{"compound": "triclinic MoMnSr2O6", "space_group": "P1, #1", "method": "r2SCAN+U", "elastic modulus c45 [GPa]": 3.6, "elastic modulus c46 [GPa]": -8.9, "elastic modulus c56 [GPa]": -7.8}
{"compound": "Ta2O5", "space_group": "Pmmn", "method": "DFT (r2SCAN)", "principal component of the electric field gradient at the tantalum site [×10²¹ V/m²]": -38.8, "η_Q(Ta)": 0.12, "abs(C_Q) for Ta [MHz]": 2971, "position of the highest-frequency peak in the tantalum NQR spectrum [MHz]": 636}
{"compound": "monoclinic silicon monoselenide", "space_group": "C2, #5", "method": "r2SCAN+rVV10", "number of 3p electrons per silicon atom in filled states": 2.5, "number of 4p electrons per selenium atom in filled states": 4.4, "barycentre of the filled part of the Se 4p band referenced to the Fermi energy [eV]": -3.82}
{"compound": "hexagonal Sn3PdNi2Sc3", "space_group": "P-62m, #189", "method": "DFT (r2SCAN)", "modulus of rigidity [GPa]": 55.5, "E [GPa]": 143, "negative ratio of transverse to axial strain": 0.29, "density [g/cm3]": 7.20, "bulk modulus [GPa]": 112, "elastic anisotropy index Aᵁ": 0.98}
{"compound": "triclinic Mn8MoHf3", "space_group": "P1, #1", "method": "DFT (r2SCAN)", "nearest-neighbour spacing d(Mn–Mn) [Å]": 2.48, "NN Mo–Mn separation [Å]": 2.85, "NN Hf–Mn separation [Å]": 2.86}
{"compound": "Tl3NpSb3S8", "space_group": "R-3m", "method": "r2SCAN+rVV10", "energy above hull (E_hull) [meV per atom]": 42, "cohesive energy [eV per atom]": 3.66, "density [g/cm3]": 6.01, "formation energy with SOC [eV per atom]": -0.640}
{"compound": "triclinic Ca2[B3O3(OH)6](OH)·3H2O", "space_group": "P-1, #2", "method": "DFT (r2SCAN)", "formation enthalpy [eV per atom]": -1.8}
{"compound": "orthorhombic lead(II) sulfide", "space_group": "Pnma, #62", "method": "hybrid DFT (HSE06)", "calculated band gap E_g [eV]": 1.7, "observed": "PbS (rock salt): band gap 0.4 eV (end member of PbS-SrS alloy series)"}
{"compound": "C16H14N2OS2", "space_group": "C2", "method": "hybrid DFT (HSE06)", "calculated band gap E_g [eV]": 2.7}
{"compound": "MgMnO4", "space_group": "C2221", "method": "r2SCAN+U", "manganese 3d density of states at the Fermi energy per eV per manganese atom": 0.34, "oxygen 2p density of states at the Fermi energy per eV per oxygen atom": 0.14}
{"compound": "hexagonal Ga7Pt12Ba2", "space_group": "P-6, #174", "method": "DFT (r2SCAN)", "NN Pt–Ga separation [Å]": 2.45, "NN Ba–Pt separation [Å]": 3.26}
{"compound": "monoclinic TeSe3O9", "space_group": "Cc, #9", "method": "DFT (r2SCAN)", "hydrostatic pressure coefficient of the energy gap [meV/GPa]": -15.4, "calculated slope of E_g versus the natural logarithm of volume [eV]": 0.31, "calculated direct band gap deformation potential ∂E_g,dir/∂ln V [eV]": -0.27, "bulk modulus [GPa]": 20.0}
{"compound": "monoclinic C4H6CaN6O8P2", "space_group": "P21/c, #14", "method": "r2SCAN+rVV10", "conduction-band effective mass [m0]": 8.60}
{"compound": "TlCdCrF6", "space_group": "Imma", "method": "r2SCAN+U", "mean net atomic charge of Tl from Bader analysis [e]": 0.92, "mean net atomic charge of Cd from Bader analysis [e]": 1.52, "mean net atomic charge of Cr from Bader analysis [e]": 2.06, "mean net atomic charge of F from Bader analysis [e]": -0.75}
{"compound": "orthorhombic SnPd3Te", "space_group": "Pmmn, #59", "method": "r2SCAN+rVV10", "formation enthalpy [eV per atom]": -0.4}
{"compound": "hexagonal Ga2CuMg3Y3", "space_group": "P-62m, #189", "method": "DFT (r2SCAN)", "remark": "metallic, and in good metals electrons carry most of the heat", "B/G": 1.47, "longitudinal sound velocity [km s⁻¹]": 5.22, "shear sound velocity [km s⁻¹]": 3.12, "average sound velocity [km s⁻¹]": 3.45, "θ_D [K]": 366, "minimum lattice thermal conductivity κ_min [W/mK]": 0.81}
{"compound": "tetragonal Pd4ScCa3", "space_group": "P4/mmm, #123", "method": "DFT (r2SCAN)", "NN Sc–Pd separation [Å]": 2.82, "NN Ca–Pd separation [Å]": 3.00}
{"compound": "BaSrIn", "space_group": "Pnma", "method": "DFT (r2SCAN)", "absorptive part of the interband relative permittivity at 3 eV": 7.5, "absorptive part of the interband relative permittivity at 5 eV": 4.1}
{"compound": "monoclinic Li2NaBO3", "space_group": "P21/c, #14", "method": "DFT (r2SCAN)", "elastic modulus c44 [GPa]": 48.8, "elastic modulus c55 [GPa]": 35.0, "elastic modulus c66 [GPa]": 46.1, "elastic modulus c15 [GPa]": -10.2, "elastic modulus c25 [GPa]": -2.5, "elastic modulus c35 [GPa]": -6.1}
{"compound": "monoclinic Pt2IrLa3", "space_group": "C2/m, #12", "method": "DFT (r2SCAN)", "absorptive part of the interband relative permittivity at 3 eV": 12, "absorptive part of the interband relative permittivity at 5 eV": 9.6}
{"compound": "orthorhombic MnBaF5", "space_group": "P212121, #19", "method": "r2SCAN+U", "density of states effective mass for electrons [m0]": 15, "conduction band effective density of states N_c at room temperature [cm^-3]": 1.5e+21, "CB1–CB2 separation within the CBM spin channel [eV]": 0.00, "separation between the spin-up and spin-down conduction band minima [eV]": 1.92, "m_h [m0]": 5.1, "hole density-of-states effective mass [m0]": 2.8}
{"compound": "rhombohedral LaTl2RbI6", "space_group": "R3, #146", "method": "r2SCAN+rVV10", "NN La–I separation [Å]": 3.16, "NN Tl–I separation [Å]": 3.42, "NN Rb–I separation [Å]": 3.55}
{"compound": "monoclinic Rb2NaO8", "space_group": "C2/m, #12", "method": "DFT (r2SCAN)", "L*": 16, "CIELAB a*": -2, "CIELAB b*": -7, "C* (CIELAB color)": 7}
{"compound": "orthorhombic Cs6Te2Se", "space_group": "Immm, #71", "method": "r2SCAN+rVV10", "hole eff. mass (b direction) [m0]": 2.5, "a-axis hole effective mass [m0]": 3.5, "m_h* along c [m0]": 3.9}